Computed values

When AgAuBa2F2Te2 [P-4m2] is calculated with r2SCAN meta-GGA, the V/N is 24.7 Å³/atom.

When CoGe2Mn3V2 [R3m] is calculated with MACE-MPA-0 (machine-learned potential) (remark: without LO-TO splitting), the highest phonon wavenumber at q = 0 (without LO–TO splitting) is 282 cm^-1.

When Sc2In2Al3N7 [Cm] (-2.4% uniaxial strain along [010], other dimensions held) is calculated with HSE06 hybrid DFT, the calculated lowest direct bandgap is 3.491 eV.

When Ba2CaRuSe6 [I4/m] is calculated with DFT (PBEsol), the formation energy per atom is -1.12 eV atom⁻¹.

We ran DFT (PBEsol) on RhTi2 [I4/mmm] ([001] axis strained uniaxially by +3%) and found that its density of states N(E) averaged over approximately E_F ± 0.2 eV is 0.456 states/eV per atom, its avg. Fermi velocity v_F is 4.296 10⁵ m/s, its E(ε) − E(0) is 6.816 meV atom⁻¹ and its uniaxial normal stress (compression negative) is 4.837 GPa.

When AgLi2PSe4 [I-42m] is calculated with vdW-DF3-opt1, the V/N is 22.7 Å³/atom.

When Cu4Ni5Rh [P4/mmm] is calculated with SOGGA, the density of states N(E) averaged over approximately E_F ± 0.2 eV is 1.384 states/eV per atom and the largest single-site spin moment (m_max) is 0.431 μB.

We ran DFT (PBEsol) on NiP3Sn2 [Cm] and found that its V/N is 21.5 Å³/atom.

We ran DFT (PBEsol) on GdIn4La3 [P4/mmm] and found that its V/N is 28.6 Å³/atom.

We ran HSE06+D3 on HfSe6Sn2 [R-3] ((0001) biaxial strain, ε = +1%) and found that its unit-cell edge length a is 6.652 Å, its c lattice constant is 19.11 Å, its calculated density is 6.054 g/cm3, its mean nearest-neighbour (NN) spacing is 2.700 Å, its minimum first-shell distance around Sn is 2.705 Å and its distance from tin to the furthest atom in its first coordination sphere is 2.706 Å.

When AlLa3MnS7 [P6_3] (FM) is calculated with r2SCAN meta-GGA, the magnetization M is 0.42 μ_B/atom.

We ran SevenNet-0 (machine-learned potential) on MgO16P4Si2Zn [C2/m] and found that its V/N is 10.5 Å³/atom.

When monoclinic Y2O3 [C2/m] (at 5 GPa) is calculated with DFT-LDA (remark: doubtful), the orientationally averaged effective hole mass (harmonic average) is 1.329 m_0.

We ran rev-vdW-DF2 on GeSeTe [P-3m1] and found that its V/N is 24.9 Å³/atom.

We ran TM on BaGa2GeO6 [R3] (R3 atomic arrangement with 33% mixed pairs) and found that its average electron effective mass is 0.39 m_0.

We ran DFT-LDA on Al2B3In3P8 [P222] (+2% biaxial strain parallel to (010), zero out-of-plane strain) and found that its average electron effective mass is 0.30 m_0.

When HgMn2S2Te [I-4m2] is calculated with r2SCAN meta-GGA (remark: not the ground state; doubtful: so small a gap may close between the k-points), the calculated band gap is 0.08 eV.

When MoS2 [P4_2/mnm] is calculated with r2SCAN meta-GGA, the calculated density is 4.793 g/cm3, the mean nearest-neighbour (NN) spacing is 2.382 Å, the unit-cell edge length a is 5.841 Å, the c lattice constant is 3.251 Å and the mean S-site bond distance (CN = 3) is 2.386 Å. When MoS2 (hexagonal, P63/mmc) is measured, the density is 5060 kg/m³ (298 K).

We ran DFT (PBEsol) on B5GaN3Sb3 [Cm] and found that its density of states N(E) averaged over approximately E_F ± 0.4 eV is 0.163 states/eV per atom.

When AgCl6Fr2 [Fm-3m] is calculated with DFT (PBEsol), the density of states N(E) averaged over approximately E_F ± 0.2 eV is 0.530 states/eV per atom.

We ran HSE06 hybrid DFT on BaIrRhSi2 [I-4m2] and found that its density of states N(E) averaged over approximately E_F ± 0.2 eV is 0.170 states/eV per atom.

When CsPbCO3H [P-6m2] (at a pressure of 3 GPa) is calculated with DFT-LDA, the V/N is 15.8 Å³/atom.

When Co5Zr [F-43m] is calculated with HSE06 hybrid DFT (remark: doubtful: the run may have ended in a false, metastable or unconverged electronic or spin state), the density of states N(E) averaged over approximately E_F ± 0.2 eV is 0.663 states/eV per atom, the spin polarization ratio near the Fermi energy is -38.69 % and the largest single-site spin moment (m_max) is 1.932 μB.

We ran WC on CInYb3 [Pm-3m] ([111] axis strained uniaxially by -1%) (remark: doubtful: differences from other cells or methods may come from unequal k-meshes, smearings or other settings) and found that its density of states N(E) averaged over approximately E_F ± 0.2 eV is 2.796 states/eV per atom.